DFT results

r2SCAN predicts that oxygen vacancy in amorphous InGaZnO4 (average of O sites with first-shell composition In1Ga2) (remark: a learned potential made the glass; not checked against measurements) has an energy relative to the mean O site, charge state +2 of 0.25 eV.